With HSE06 on r2SCAN+rVV10 geometries, we obtain for a freestanding (001)-oriented monoclinic HfO₂ (P21/c) thin film with a thickness of 6 cation layers (with 2 HF taken up on each face per 26 Å² cell) (remark: not checked against measurements) a surface energy (mean of both faces, relative to the crystal and free HF at 0 K) of -0.68 J/m2, an energy relative to the bulk monoclinic (P21/c) phase and free HF at 0 K of -187.2 meV per cation and an energy change from the bare film (per HF taken up, negative if favorable) of -1.888 eV.
With PBEsol on r2SCAN+rVV10 geometries, we obtain for an unsupported 5-cation-layer Hf₀.₅Zr₀.₅O₂ (101) slab cleaved from the tetragonal P42/nmc phase (indexed on a 3.6 × 3.6 × 5.2 Å cell, Hf and Zr in alternate planes, with 4 × (O replaced by NH) on each face per 45 Å² cell) (remark: not checked against measurements) a surface energy (mean of both faces, relative to the crystal and free NH3 and H2O at 0 K) of 2.65 J/m2, an energy relative to the bulk monoclinic (P21/c) phase and free NH3 and H2O at 0 K of 853.7 meV per cation, an energy of the crystal that it was cut from relative to the bulk monoclinic (P21/c) phase of 106.6 meV per cation and an energy change from the bare film (per O replaced by NH, taking up NH3 and giving off H2O, negative if favorable) of 1.012 eV.
With r2SCAN on r2SCAN+rVV10 geometries, we obtain for a freestanding (111)-oriented monoclinic ZrO₂ (P21/c) thin film with a thickness of 5 cation layers (with 4 × (O added as a peroxide) on each face per 49 Å² cell) (remark: not checked against measurements) a surface energy (mean of both faces, relative to the crystal and free O2 at 0 K) of 2.01 J/m2, an energy relative to the bulk monoclinic (P21/c) phase and free O2 at 0 K of 619.0 meV per cation, an energy change from the bare film (per O added as a peroxide, taking up O2, negative if favorable) of 0.514 eV and a magnitude of the difference between its faces' vacuum levels of 0.00 eV.
With LDA on r2SCAN+rVV10 geometries, we obtain for a free-standing rutile (P42/mnm) TiO₂(100) slab with 6 cation layers (2×2 cell, with 3 H2O taken up on each face per 54 Å² cell) (remark: the same calculation in r2SCAN+rVV10 missed its lab check) a surface energy (mean of both faces, relative to the crystal and free H2O at 0 K) of -0.25 J/m2 and an energy change from the bare film (per H2O taken up, negative if favorable) of -1.490 eV.